Relaxed structures from a DFT study of interstitial O near the interface of amorphous SiO2 on amorphous InGaZnO4 (model 2)

They can include metastable forms and reference structures, such as a clean host or a free molecule. Learned potentials proposed many of the starting structures, and made any amorphous part.

A periodic cell (Ga20In20O151Si35Zn20, net moment 2 μB), relaxed in r2SCAN:
246
Lattice="11 0 0 0 11 0 0 0 26.7144" pbc="T T T"
In 8.247 5.572 0.004
Zn 9.413 1.171 0.107
O 3.483 8.942 0.107
In 10.953 9.012 0.143
O 7.21 3.725 0.526
Zn 10.93 3.649 0.59
O 5.236 1.981 0.713
O 6.66 6.797 0.74
Zn 6.031 0.201 0.814
O 6.796 9.387 0.962
Ga 2.659 10.472 1.045
O 9.934 10.603 1.122
Zn 2.614 7.493 1.194
Zn 3.447 2.184 1.46
O 9.794 7.857 1.48
O 3.906 6.163 1.694
O 9.776 2.475 1.798
O 1.444 9.289 1.794
O 4.355 10.809 1.763
O 1.956 1.016 2.015
O 8.945 5.277 2.017
O 0.858 4.536 2.071
Zn 10.958 0.796 2.293
Zn 10.764 6.401 2.304
In 8.496 9.23 2.345
In 7.978 3.335 2.539
In 5.683 6.597 2.59
O 1.54 6.941 2.913
O 3.378 3.169 3.148
In 2.746 5.199 3.157
O 6.698 1.995 3.452
O 7.443 7.598 3.47
Ga 4.623 10.224 3.465
O 6.723 5.02 3.647
Ga 1.575 8.652 3.591
O 8.919 10.857 3.596
In 0.024 3.571 3.684
Ga 8.461 5.949 3.755
O 3.463 8.835 3.812
O 6.416 10.127 3.819
Zn 2.268 1.388 4.034
O 0.346 1.597 4.127
Zn 4.965 2.484 4.096
O 9.133 3.966 4.374
O 4.421 6.261 4.41
O 10.078 6.581 4.362
Ga 7.365 0.619 4.512
O 4.025 0.667 4.477
O 0.596 9.823 4.625
Zn 10.194 0.126 5.034
O 1.542 4.639 5.058
Zn 6.879 8.618 5.146
Ga 5.749 5.176 5.332
Ga 3.686 7.721 5.443
O 1.771 7.774 5.584
O 8.773 1.264 5.685
O 4.613 3.681 5.653
O 5.022 9.006 5.997
Ga 2.792 3.692 6.136
In 0.254 6.301 6.074
O 8.262 9.543 6.148
O 6.274 0.961 6.235
O 2.43 1.864 6.228
O 6.638 6.723 6.163
In 9.071 3.258 6.4
O 7.087 4.219 6.397
Ga 1.057 9.449 6.438
In 4.34 0.063 6.484
O 0.007 0.029 6.836
O 3.96 6.67 7.019
O 9.568 5.309 7.122
O 2.653 9.939 7.23
Zn 7.924 0.357 7.33
Ga 0.957 1.508 7.345
Zn 6.186 2.703 7.264
Ga 7.749 5.778 7.334
O 10.929 3.029 7.383
Zn 5.54 7.735 7.509
O 10.85 8.348 7.475
Ga 9.03 8.809 7.603
O 2.802 4.136 7.91
O 8.074 2.26 8.11
O 1.058 6.105 8.168
Ga 2.961 5.979 8.369
O 8.193 7.374 8.384
O 4.451 0.607 8.546
Zn 0.024 4.503 8.656
Zn 3.363 2.513 8.838
O 8.378 10.102 8.823
O 1.694 1.429 9.037
O 5.414 3.054 8.988
O 7.213 5.196 9.076
O 5.398 8.723 9.074
In 3.519 9.717 9.133
Ga 0.65 7.811 9.216
O 2.571 7.741 9.534
Ga 8.622 2.684 9.803
O 4.185 5.759 9.801
Ga 8.725 6.147 9.827
Ga 5.659 4.635 9.916
O 0.506 9.57 10.031
O 9.984 1.491 10.145
O 9.518 4.363 10.143
Zn 9.831 10.555 10.06
O 10.333 7.058 10.245
In 7.024 8.916 10.315
In 5.285 1.321 10.402
Ga 0.721 1.974 10.48
O 3.7 2.623 10.821
O 1.064 3.794 10.815
O 3.499 10.584 11.03
O 7.368 2.133 11.083
Ga 3.719 7.078 11.121
O 7.888 7.092 11.188
O 6.096 10.614 11.308
O 8.724 9.714 11.546
Ga 2.759 3.903 11.642
O 5.909 4.72 11.748
In 1.581 10.099 11.73
Zn 10.607 4.653 11.905
O 5.325 7.857 11.866
O 0.933 1.091 12.07
O 3.001 5.673 12.227
In 9.669 7.921 12.253
O 2.727 8.257 12.268
In 7.63 0.379 12.451
Zn 6.949 3.373 12.653
In 4.415 9.645 12.737
O 10.799 6.277 12.849
In 6.696 6.39 12.777
Zn 1.488 7.023 13.154
O 0.318 9.044 13.286
O 2.622 3.39 13.409
O 6.2 1.833 13.483
O 8.1 4.72 13.52
O 10.366 3.456 13.608
O 9.006 0.729 13.842
O 8.172 7.561 13.832
O 2.453 10.477 13.787
In 0.973 2.082 13.869
O 5.642 10.466 14.171
In 3.479 5.047 14.259
O 5.287 6.196 14.409
Si 1.15 9.835 14.473
Si 9.197 4.094 14.571
Si 5.638 0.979 14.753
O 0.182 0.05 14.988
O 2.181 6.475 15.069
Si 9.539 10.98 15.138
O 4.174 1.498 15.23
O 8.961 9.497 15.323
O 8.325 3.03 15.437
Si 8.165 8.104 15.354
O 4.029 8.215 15.613
O 1.661 2.449 15.717
O 9.866 5.029 15.741
Si 5.301 7.216 15.705
O 1.443 8.89 15.743
O 6.597 8.138 15.791
O 6.623 1.147 16.045
Si 2.524 7.738 16.047
Si 3.181 2.374 16.138
O 3.905 3.943 16.151
O 9.212 0.785 16.492
Si 8.009 1.858 16.497
O 8.857 7.237 16.508
O 5.095 6.198 16.951
Si 9.409 5.841 17.074
Si 4.667 4.715 17.423
O 2.546 7.477 17.626
O 3.176 1.889 17.667
O 5.945 3.884 17.867
O 8.266 5.059 17.912
O 7.998 2.417 18.012
O 10.57 6.205 18.14
O 0.738 0.75 18.415
Si 7.426 3.829 18.531
O 3.634 4.78 18.635
Si 2.022 1.725 18.785
O 1.407 3.158 19.213
Si 2.607 7.864 19.198
O 9.834 9.774 19.283
O 3.014 9.403 19.457
Si 10.852 0.026 19.581
Si 10.854 6.535 19.711
O 1.175 7.455 19.808
O 2.877 1.027 19.981
O 3.714 6.99 19.977
O 7.388 3.873 20.14
Si 3.777 5.392 20.139
O 9.966 1.115 20.413
O 0.053 5.097 20.454
O 9.709 7.425 20.452
Si 2.556 10.54 20.531
Si 1.214 3.969 20.602
Si 9.296 8.983 20.643
O 0.961 10.424 20.608
O 5.179 5.047 20.782
O 2.573 4.762 20.993
O 7.708 9.053 21.008
Si 6.524 4.439 21.397
O 0.963 2.836 21.717
Si 9.456 0.57 21.866
O 9.852 9.948 21.885
O 7.837 0.538 21.981
O 3.158 10.373 21.996
O 7.295 5.624 22.152
O 5.656 9.986 22.284
Si 7.252 10.025 22.261
O 6.127 3.26 22.424
O 10.124 1.489 23.012
Si 4.381 10.663 22.994
O 4.685 1.224 23.214
Si 0.513 2.325 23.169
O 9.473 4.898 23.361
O 8.848 7.365 23.448
Si 8.177 5.88 23.483
Si 5.251 2.665 23.631
O 7.783 9.657 23.75
O 1.535 1.368 23.992
O 3.936 3.589 23.984
O 0.514 3.626 24.118
O 0.641 6.259 24.146
Si 10.679 4.963 24.414
O 4.028 10.009 24.42
Si 8.838 8.641 24.452
O 3.057 7.532 24.614
O 7.4 5.563 24.84
O 10.233 9.243 24.933
O 6.159 2.58 24.985
Si 1.832 6.623 25.183
Si 3.994 8.675 25.323
Si 3.392 3.916 25.475
O 5.549 8.224 25.475
Si 1.485 1.421 25.626
O 2.415 5.163 25.617
O 8.143 8.08 25.84
O 10.174 4.927 25.981
O 2.633 2.57 26.126
O 0.07 1.982 26.207
O 1.799 10.96 26.19
O 4.683 4.218 26.402
O 7.628 0.764 26.514
Si 5.898 3.132 26.502
O 1.211 7.292 26.513
Si 6.71 8.171 26.585

A periodic cell (Ga20In20O151Si35Zn20, charge -2), relaxed in r2SCAN:
246
Lattice="11 0 0 0 11 0 0 0 26.7144" pbc="T T T"
In 8.173 5.545 -0.001
O 3.453 8.985 0.038
Zn 9.183 1.254 0.145
In 0.011 9.097 0.092
O 7.33 1.454 0.165
Zn 10.911 3.648 0.574
O 5.021 1.849 0.722
O 7.083 3.864 0.655
O 6.665 6.867 0.709
Zn 6.028 0.208 0.948
O 6.869 9.455 0.89
O 9.9 10.658 1.001
Ga 2.677 10.505 1.067
Zn 2.624 7.552 1.186
O 9.854 7.912 1.415
Zn 3.322 2.289 1.478
O 3.912 6.242 1.689
O 1.492 9.264 1.794
O 4.361 10.619 1.823
O 9.793 2.545 1.871
O 0.876 4.557 2.025
O 8.973 5.342 2.007
O 1.925 0.997 2.056
Zn 10.771 6.424 2.221
Zn 10.842 0.803 2.286
In 8.54 9.259 2.277
In 7.943 3.365 2.537
In 5.704 6.594 2.568
O 1.507 6.936 2.955
O 3.429 3.283 3.116
In 2.755 5.237 3.137
O 7.441 7.619 3.432
O 6.676 2.018 3.48
Ga 4.639 10.167 3.536
O 8.968 10.827 3.545
In 0.035 3.564 3.626
Ga 1.646 8.651 3.6
O 6.745 5.043 3.653
Ga 8.488 5.983 3.749
O 3.53 8.728 3.828
O 6.43 10.148 3.857
Zn 2.082 0.923 4.115
Zn 4.889 2.43 4.055
O 0.296 1.622 4.154
Ga 7.436 0.628 4.443
O 9.164 4.045 4.372
O 4.422 6.216 4.433
O 10.044 6.705 4.408
O 3.962 0.622 4.487
O 0.984 10.048 4.614
Zn 10.211 0.151 5.047
O 1.524 4.622 5.078
Zn 6.906 8.621 5.12
Ga 5.751 5.138 5.316
Ga 3.701 7.681 5.466
O 1.77 7.77 5.618
O 8.707 1.308 5.67
O 4.615 3.628 5.671
In 0.266 6.29 6.038
O 5.026 8.993 6.014
Ga 2.777 3.616 6.097
O 8.271 9.542 6.147
O 6.648 6.725 6.159
O 6.207 0.954 6.294
O 2.424 1.793 6.311
In 9.05 3.24 6.36
O 7.079 4.226 6.414
Ga 1.108 9.467 6.448
In 4.323 0.065 6.507
O 10.998 10.961 6.906
O 9.575 5.3 7.143
O 3.974 6.665 7.063
Zn 6.153 2.695 7.238
Zn 7.895 0.371 7.274
Ga 7.753 5.784 7.324
O 2.687 9.912 7.287
Ga 0.919 1.461 7.384
O 10.883 2.978 7.415
Zn 5.564 7.744 7.5
O 10.878 8.331 7.484
Ga 9.073 8.827 7.58
O 2.794 4.085 7.886
O 8.063 2.269 8.127
O 1.072 6.09 8.196
Ga 2.962 5.906 8.354
O 8.225 7.395 8.386
O 4.432 0.599 8.605
Zn 10.971 4.511 8.581
Zn 3.345 2.468 8.827
O 8.394 10.117 8.809
O 5.418 3.056 8.997
O 1.661 1.41 9.088
O 7.196 5.241 9.085
O 5.416 8.685 9.104
Ga 0.665 7.794 9.211
In 3.551 9.695 9.165
O 2.578 7.745 9.582
Ga 8.62 2.699 9.789
O 4.137 5.708 9.831
Ga 8.729 6.165 9.818
Ga 5.653 4.635 9.909
Zn 9.869 10.572 10.002
O 0.505 9.549 10.057
O 9.955 1.5 10.228
O 9.51 4.378 10.151
O 10.351 7.046 10.267
In 7.087 8.954 10.254
In 5.307 1.331 10.398
Ga 0.703 1.981 10.514
O 3.698 2.6 10.832
O 1.063 3.779 10.89
O 7.37 2.158 11.097
Ga 3.687 7.072 11.12
O 3.508 10.56 11.069
O 7.893 7.121 11.185
O 6.127 10.613 11.311
O 8.763 9.733 11.529
Ga 2.778 3.891 11.646
In 1.586 10.088 11.741
O 5.901 4.725 11.755
Zn 10.6 4.678 11.888
O 5.288 7.826 11.895
O 0.927 1.075 12.098
O 2.978 5.667 12.243
In 9.678 7.935 12.237
O 2.708 8.246 12.309
In 7.693 0.408 12.394
Zn 6.931 3.376 12.661
In 4.43 9.628 12.739
In 6.694 6.405 12.756
O 10.77 6.278 12.885
Zn 1.471 7.006 13.153
O 0.301 9.053 13.307
O 2.669 3.374 13.426
O 6.22 1.81 13.488
O 8.091 4.716 13.537
O 10.365 3.448 13.616
O 8.165 7.574 13.832
O 2.448 10.481 13.815
O 8.996 0.71 13.868
In 0.992 2.093 13.865
In 3.501 5.055 14.244
O 5.606 10.444 14.209
O 5.309 6.188 14.426
Si 1.145 9.833 14.485
Si 9.196 4.083 14.571
Si 5.64 0.964 14.751
O 0.181 0.041 15.025
O 2.181 6.454 15.071
O 4.186 1.514 15.233
Si 9.542 10.967 15.157
O 8.323 3.021 15.445
Si 8.164 8.098 15.356
O 8.971 9.483 15.361
O 4.029 8.199 15.622
O 1.662 2.457 15.722
Si 5.31 7.212 15.714
O 1.441 8.873 15.75
O 9.87 5.007 15.751
O 6.6 8.142 15.809
Si 2.522 7.719 16.039
O 6.62 1.132 16.052
Si 3.188 2.39 16.128
O 3.91 3.958 16.151
O 9.208 0.775 16.51
Si 8.004 1.846 16.499
O 8.846 7.212 16.506
O 5.114 6.201 16.97
Si 9.408 5.822 17.075
Si 4.669 4.718 17.426
O 2.54 7.439 17.615
O 3.183 1.913 17.662
O 5.942 3.876 17.867
O 8.268 5.042 17.92
O 7.988 2.403 18.015
O 10.572 6.189 18.138
O 0.745 0.762 18.383
Si 7.421 3.815 18.537
O 3.633 4.786 18.635
Si 2.025 1.735 18.772
O 1.411 3.159 19.225
Si 2.604 7.857 19.177
O 9.832 9.777 19.244
O 3.009 9.402 19.392
Si 10.853 0.029 19.541
Si 10.858 6.53 19.707
O 1.173 7.458 19.794
O 2.881 1.02 19.954
O 3.708 6.998 19.973
O 7.383 3.851 20.141
Si 3.787 5.4 20.138
O 9.976 1.127 20.366
O 9.711 7.432 20.425
O 0.071 5.099 20.458
Si 2.559 10.527 20.487
Si 1.227 3.965 20.622
Si 9.298 8.992 20.614
O 0.964 10.412 20.555
O 5.207 5.083 20.745
O 2.591 4.761 20.995
O 7.712 9.059 20.975
Si 6.525 4.442 21.398
O 0.979 2.832 21.732
Si 9.448 0.589 21.819
O 9.859 9.971 21.836
O 7.828 0.547 21.9
O 3.169 10.327 21.934
O 7.329 5.625 22.113
Si 7.256 10.038 22.229
O 5.664 9.97 22.256
O 6.087 3.282 22.407
Si 4.379 10.664 22.945
O 10.094 1.514 22.963
O 4.665 1.227 23.094
Si 0.497 2.32 23.185
O 9.519 4.953 23.328
Si 8.205 5.91 23.45
O 8.842 7.409 23.371
Si 5.233 2.645 23.629
O 7.825 9.711 23.709
O 1.469 1.333 24.019
O 3.899 3.526 23.989
O 0.489 3.616 24.125
O 0.713 6.217 24.164
Si 10.69 4.974 24.426
Si 8.866 8.662 24.41
O 4.001 10.021 24.36
O 3.098 7.518 24.586
O 7.423 5.597 24.794
O 6.175 2.487 24.916
O 10.277 9.233 24.863
Si 1.907 6.587 25.206
Si 4 8.696 25.287
O 5.568 8.294 25.437
Si 3.478 3.854 25.534
Si 1.397 1.427 25.664
O 2.54 5.157 25.654
O 8.154 8.111 25.777
O 10.142 4.938 25.97
O 2.537 2.579 26.14
O 10.965 1.978 26.205
O 1.72 10.961 26.233
O 4.8 3.995 26.397
O 1.245 7.294 26.496
Si 6.734 8.228 26.545
Si 6.09 2.77 26.57

A periodic cell (Ga20In20O151Si35Zn20, charge -1, net moment 1 μB), relaxed in r2SCAN:
246
Lattice="11 0 0 0 11 0 0 0 26.7144" pbc="T T T"
In 8.2 5.557 0.011
O 3.484 9.006 0.073
In 10.998 9.064 0.101
Zn 9.172 1.221 0.202
O 7.257 1.359 0.16
O 4.98 1.807 0.6
Zn 10.879 3.611 0.598
O 7.138 3.794 0.602
O 6.674 6.867 0.723
Zn 5.972 0.174 0.936
O 6.836 9.46 0.901
O 9.872 10.617 1.015
Ga 2.646 10.496 1.071
Zn 2.638 7.546 1.201
O 9.839 7.879 1.424
Zn 3.233 2.281 1.481
O 3.932 6.227 1.669
O 9.722 2.489 1.83
O 1.483 9.248 1.801
O 4.366 10.709 1.83
O 0.867 4.511 2.039
O 8.963 5.321 2.011
O 1.904 0.967 2.074
Zn 10.779 6.404 2.236
In 8.538 9.239 2.3
Zn 10.765 0.764 2.356
In 7.944 3.381 2.574
In 5.702 6.604 2.583
O 1.525 6.918 2.936
O 3.502 3.297 3.046
In 2.774 5.228 3.129
O 6.657 1.986 3.419
O 7.452 7.617 3.439
O 8.986 10.833 3.541
O 6.75 5.04 3.65
Ga 1.648 8.63 3.612
Ga 4.656 10.168 3.551
In 0.063 3.574 3.687
Ga 8.495 5.983 3.757
O 3.55 8.722 3.77
O 6.453 10.146 3.822
Zn 4.889 2.416 4.069
Zn 2.056 0.882 4.155
O 0.274 1.615 4.154
Ga 7.434 0.637 4.443
O 9.167 4.036 4.372
O 4.427 6.217 4.417
O 10.073 6.681 4.388
O 3.959 0.614 4.484
O 0.992 10.049 4.609
Zn 10.189 0.136 5.086
O 1.544 4.62 5.063
Zn 6.918 8.626 5.129
Ga 5.749 5.137 5.32
Ga 3.711 7.684 5.448
O 4.606 3.63 5.646
O 1.782 7.777 5.579
O 8.7 1.324 5.663
O 5.032 9.002 5.973
Ga 2.779 3.616 6.109
In 0.265 6.305 6.061
O 6.649 6.727 6.145
O 8.304 9.551 6.122
O 6.213 0.958 6.266
O 2.412 1.791 6.279
In 9.054 3.248 6.379
O 7.073 4.226 6.408
Ga 1.117 9.473 6.449
In 4.328 0.074 6.516
O 0.009 10.967 6.909
O 3.978 6.667 7.04
O 9.573 5.303 7.128
Zn 7.9 0.38 7.281
Zn 6.168 2.691 7.253
Ga 7.752 5.789 7.321
O 2.703 9.901 7.275
Ga 0.924 1.471 7.389
O 10.904 2.998 7.396
Zn 5.563 7.749 7.488
O 10.885 8.327 7.457
Ga 9.076 8.831 7.578
O 2.807 4.097 7.884
O 8.069 2.273 8.125
O 1.075 6.091 8.175
Ga 2.97 5.927 8.353
O 8.226 7.396 8.367
O 4.437 0.609 8.598
Zn 10.984 4.51 8.606
Zn 3.355 2.488 8.843
O 8.395 10.12 8.795
O 5.422 3.059 8.997
O 1.676 1.423 9.08
O 7.201 5.243 9.074
O 5.425 8.713 9.072
Ga 0.67 7.802 9.207
In 3.551 9.704 9.169
O 2.582 7.74 9.558
Ga 8.62 2.699 9.797
O 4.156 5.726 9.816
Ga 8.73 6.17 9.812
Ga 5.661 4.641 9.909
O 0.515 9.561 10.036
Zn 9.863 10.572 10.009
O 9.513 4.381 10.142
O 9.969 1.504 10.193
O 10.349 7.057 10.248
In 7.073 8.954 10.266
In 5.304 1.336 10.41
Ga 0.71 1.985 10.509
O 3.703 2.616 10.834
O 1.064 3.791 10.863
O 7.373 2.156 11.097
Ga 3.696 7.073 11.119
O 3.508 10.573 11.064
O 7.894 7.124 11.176
O 6.122 10.616 11.306
O 8.758 9.737 11.523
Ga 2.769 3.897 11.649
O 5.912 4.731 11.749
In 1.583 10.096 11.735
Zn 10.601 4.674 11.893
O 5.298 7.842 11.875
O 0.93 1.085 12.092
O 2.989 5.67 12.236
In 9.677 7.94 12.237
O 2.711 8.251 12.287
In 7.674 0.402 12.413
Zn 6.938 3.382 12.663
In 4.422 9.632 12.745
In 6.697 6.41 12.756
O 10.778 6.286 12.865
Zn 1.476 7.015 13.152
O 0.306 9.058 13.295
O 2.649 3.384 13.425
O 6.209 1.822 13.482
O 8.097 4.729 13.526
O 10.366 3.459 13.609
O 8.168 7.582 13.824
O 2.454 10.478 13.803
O 9.006 0.728 13.854
In 0.982 2.094 13.871
In 3.497 5.057 14.248
O 5.621 10.455 14.195
O 5.305 6.196 14.415
Si 1.148 9.838 14.478
Si 9.196 4.095 14.567
Si 5.639 0.973 14.749
O 0.184 0.05 15.01
O 2.183 6.467 15.065
Si 9.543 10.982 15.146
O 4.182 1.512 15.233
Si 8.169 8.109 15.35
O 8.963 9.501 15.341
O 8.319 3.032 15.432
O 4.032 8.21 15.612
O 1.66 2.454 15.725
O 9.87 5.017 15.746
Si 5.311 7.217 15.707
O 1.442 8.883 15.743
O 6.605 8.14 15.804
O 6.623 1.143 16.045
Si 2.525 7.731 16.035
Si 3.185 2.389 16.131
O 3.905 3.959 16.149
O 9.213 0.792 16.498
Si 8.006 1.86 16.491
O 8.87 7.235 16.496
O 5.108 6.204 16.959
Si 9.406 5.836 17.069
Si 4.663 4.724 17.424
O 2.544 7.457 17.612
O 3.183 1.919 17.667
O 5.932 3.879 17.872
O 8.247 5.066 17.898
O 7.993 2.422 18.005
O 10.562 6.184 18.147
O 0.746 0.769 18.394
Si 7.418 3.831 18.524
O 3.628 4.801 18.633
Si 2.026 1.743 18.779
O 1.411 3.167 19.232
Si 2.597 7.873 19.175
O 9.836 9.783 19.255
O 3.001 9.418 19.402
Si 10.853 0.038 19.551
Si 10.856 6.538 19.71
O 1.163 7.477 19.786
O 2.882 1.034 19.966
O 3.694 7.013 19.977
O 7.392 3.873 20.131
Si 3.787 5.416 20.133
O 9.966 1.133 20.372
O 9.708 7.435 20.437
O 0.083 5.115 20.472
Si 2.555 10.542 20.496
Si 1.236 3.977 20.626
Si 9.298 8.995 20.619
O 0.96 10.434 20.578
O 5.217 5.119 20.735
O 2.607 4.76 21.003
O 7.711 9.058 20.985
Si 6.526 4.457 21.38
O 0.981 2.846 21.743
Si 9.439 0.594 21.822
O 9.85 9.976 21.847
O 7.819 0.55 21.919
O 3.171 10.344 21.946
O 7.33 5.613 22.139
Si 7.258 10.034 22.238
O 5.665 9.958 22.282
O 6.061 3.287 22.375
O 10.084 1.524 22.968
Si 4.379 10.656 22.958
O 4.685 1.217 23.138
Si 0.49 2.318 23.182
O 9.519 4.941 23.36
O 8.844 7.398 23.397
Si 8.206 5.9 23.47
Si 5.252 2.647 23.611
O 7.827 9.708 23.723
O 1.455 1.318 24.018
O 3.924 3.515 24.032
O 0.5 3.6 24.15
O 0.732 6.193 24.192
Si 10.698 4.957 24.447
Si 8.869 8.662 24.418
O 3.992 10.022 24.379
O 3.103 7.513 24.624
O 7.422 5.597 24.821
O 6.234 2.536 24.886
O 10.283 9.223 24.875
Si 1.919 6.571 25.232
Si 4 8.701 25.306
O 5.566 8.289 25.444
Si 3.44 3.804 25.553
Si 1.35 1.39 25.656
O 2.576 5.146 25.689
O 8.157 8.128 25.799
O 10.155 4.925 25.995
O 10.924 1.947 26.198
O 2.498 2.543 26.161
O 1.689 10.933 26.235
Si 6.15 2.73 26.524
O 4.753 3.867 26.495
O 1.256 7.276 26.522
Si 6.731 8.223 26.549

A periodic cell (Ga20In20O151Si35Zn20, charge +1, net moment 1 μB), relaxed in r2SCAN:
246
Lattice="11 0 0 0 11 0 0 0 26.7144" pbc="T T T"
In 8.276 5.664 0.015
In 10.911 8.987 0.132
O 6.723 1.367 0.234
O 3.64 9.029 0.18
Zn 8.629 1.057 0.454
O 7.206 3.845 0.557
O 6.676 6.842 0.73
O 6.825 9.428 0.841
Zn 5.692 10.937 0.878
Zn 10.478 3.851 0.954
O 9.684 10.573 1.004
Ga 2.534 10.52 1.118
Zn 2.665 7.561 1.223
O 9.705 7.87 1.436
O 3.942 6.226 1.697
O 9.463 2.373 1.769
Zn 2.256 2.569 1.805
O 1.421 9.186 1.773
O 4.153 0.052 1.873
O 9.084 5.269 2.019
O 1.54 0.857 2.068
O 0.968 4.101 2.159
In 8.424 9.259 2.344
Zn 10.683 6.601 2.43
Zn 10.536 0.747 2.456
In 5.697 6.659 2.601
In 7.837 3.404 2.656
O 1.493 6.864 2.928
O 3.478 3.329 3.003
In 2.825 5.266 3.22
O 6.561 2.003 3.451
O 7.451 7.612 3.462
Ga 4.557 10.249 3.523
O 6.736 5.061 3.64
Ga 1.618 8.605 3.634
O 8.906 10.874 3.555
O 3.517 8.745 3.703
Ga 8.477 5.953 3.827
O 6.369 10.167 3.751
In 0.097 3.641 4.006
Zn 4.767 2.396 4.05
O 0.155 1.637 4.235
Zn 1.903 0.837 4.323
O 9.114 4.053 4.397
O 4.427 6.259 4.422
O 10.066 6.674 4.417
O 3.839 0.618 4.53
Ga 7.326 0.667 4.504
O 0.906 10.027 4.605
O 1.562 4.702 5.149
Zn 6.875 8.656 5.143
Zn 10.057 0.098 5.168
Ga 5.71 5.148 5.349
Ga 3.69 7.715 5.462
O 1.766 7.792 5.543
O 4.549 3.651 5.624
O 8.632 1.366 5.691
O 5.01 9.014 5.949
O 6.621 6.741 6.127
O 8.326 9.56 6.068
O 6.181 0.947 6.248
Ga 2.764 3.642 6.191
In 0.214 6.369 6.181
O 2.317 1.834 6.269
O 7.017 4.234 6.414
In 4.309 0.059 6.545
In 9.005 3.274 6.465
Ga 1.079 9.49 6.464
O 10.98 10.98 6.924
O 3.954 6.665 7.023
O 9.519 5.332 7.092
Zn 7.872 0.419 7.336
Zn 6.132 2.695 7.279
Ga 7.716 5.815 7.327
O 2.681 9.884 7.265
Ga 0.866 1.498 7.426
O 10.888 3.054 7.418
O 10.853 8.325 7.435
Zn 5.535 7.746 7.5
Ga 9.029 8.848 7.577
O 2.774 4.127 7.95
O 8.019 2.295 8.157
O 1.049 6.104 8.207
Ga 2.958 5.982 8.386
O 8.183 7.414 8.357
O 4.404 0.637 8.592
Zn 0.104 4.459 8.768
O 8.362 10.137 8.776
Zn 3.329 2.499 8.884
O 5.384 3.076 9.008
O 5.402 8.771 9.034
O 1.653 1.432 9.087
O 7.191 5.242 9.064
Ga 0.648 7.83 9.236
In 3.516 9.729 9.188
O 2.563 7.752 9.541
Ga 8.593 2.711 9.836
O 4.184 5.787 9.802
Ga 8.712 6.173 9.813
Ga 5.652 4.658 9.92
O 0.493 9.591 10.018
Zn 9.809 10.575 10.035
O 9.956 1.51 10.15
O 9.489 4.389 10.162
O 10.312 7.086 10.235
In 7.004 8.939 10.31
In 5.275 1.359 10.438
Ga 0.685 1.982 10.527
O 1.029 3.822 10.786
O 3.668 2.631 10.855
O 7.346 2.154 11.11
Ga 3.701 7.091 11.132
O 3.473 10.604 11.065
O 7.869 7.118 11.172
O 6.076 10.63 11.298
O 8.707 9.736 11.517
Ga 2.724 3.919 11.649
O 5.903 4.741 11.749
In 1.551 10.12 11.736
Zn 10.561 4.665 11.926
O 5.304 7.884 11.853
O 0.901 1.109 12.109
O 2.981 5.686 12.22
In 9.649 7.949 12.245
O 2.699 8.268 12.27
In 7.6 0.384 12.459
Zn 6.932 3.397 12.674
O 10.774 6.301 12.841
In 6.687 6.415 12.767
In 4.378 9.651 12.765
Zn 1.462 7.038 13.155
O 0.293 9.078 13.278
O 2.57 3.426 13.418
O 6.178 1.854 13.481
O 8.088 4.737 13.531
O 10.344 3.457 13.602
O 8.162 7.584 13.82
O 2.441 10.49 13.795
O 8.973 0.701 13.854
In 0.955 2.098 13.912
O 5.624 10.489 14.162
In 3.468 5.076 14.251
O 5.275 6.232 14.387
Si 1.131 9.856 14.471
Si 9.184 4.098 14.575
Si 5.618 1 14.75
O 0.173 0.079 14.989
O 2.165 6.497 15.057
Si 9.53 10.968 15.146
O 4.161 1.538 15.225
Si 8.155 8.107 15.35
O 9.009 9.466 15.347
O 8.322 3.026 15.439
O 4.009 8.257 15.557
O 9.873 5.027 15.735
Si 5.291 7.269 15.671
O 1.412 8.904 15.736
O 1.66 2.483 15.751
O 6.581 8.199 15.754
O 6.607 1.147 16.038
Si 2.514 7.769 16.018
Si 3.189 2.425 16.143
O 3.901 4 16.142
O 9.196 0.77 16.497
Si 7.997 1.846 16.489
O 8.78 7.195 16.507
O 5.095 6.264 16.928
Si 9.422 5.837 17.069
Si 4.695 4.773 17.395
O 2.571 7.52 17.597
O 3.224 1.968 17.68
O 5.99 3.938 17.775
O 7.98 2.39 18.006
O 8.35 5.025 17.968
O 10.612 6.253 18.088
O 0.794 0.825 18.413
Si 7.434 3.815 18.504
O 3.714 4.841 18.65
Si 2.072 1.803 18.795
O 1.456 3.227 19.246
Si 2.614 7.956 19.153
O 9.905 9.815 19.24
O 3.019 9.501 19.391
Si 10.901 0.082 19.556
Si 10.889 6.605 19.651
O 1.172 7.577 19.756
O 2.926 1.114 19.996
O 3.709 7.098 19.956
O 7.32 3.809 20.108
Si 3.848 5.51 20.127
O 9.973 1.147 20.378
O 0.138 5.2 20.434
O 9.709 7.454 20.383
Si 2.604 10.614 20.505
Si 1.294 4.081 20.608
Si 9.328 9.014 20.574
O 1.006 10.526 20.621
O 5.284 5.286 20.762
O 2.674 4.838 21
O 7.742 9.089 20.96
Si 6.508 4.441 21.355
Si 9.489 0.569 21.822
O 1.005 3.009 21.779
O 9.888 9.954 21.833
O 3.253 10.411 21.944
O 7.875 0.542 22.006
O 7.444 5.443 22.173
O 5.883 3.279 22.287
O 5.725 9.932 22.348
Si 7.316 10.011 22.255
O 10.208 1.457 22.959
Si 4.432 10.615 23.007
Si 0.58 2.292 23.129
O 4.794 1.146 23.36
O 9.635 4.833 23.442
O 8.926 7.288 23.391
Si 8.306 5.783 23.486
Si 5.275 2.654 23.622
O 7.901 9.619 23.726
O 1.673 1.266 23.82
O 3.94 3.435 24.189
O 0.507 3.374 24.331
O 0.916 5.95 24.295
Si 8.93 8.557 24.394
O 3.959 9.922 24.383
Si 10.789 4.808 24.548
O 6.392 2.759 24.805
O 7.501 5.535 24.839
O 3.167 7.394 24.796
O 10.35 9.087 24.882
Si 1.55 1.188 25.426
Si 2.013 6.416 25.39
O 5.61 8.25 25.407
Si 4.033 8.65 25.371
O 10.834 1.092 25.712
Si 3.433 3.608 25.711
O 8.199 8.039 25.794
O 2.732 5.028 25.947
O 10.003 2.08 26.01
O 10.208 4.914 26.08
O 1.844 10.803 26.128
O 2.321 2.432 26.191
Si 6.253 2.857 26.417
Si 6.756 8.172 26.515
O 1.268 7.179 26.602
O 4.678 3.236 26.704
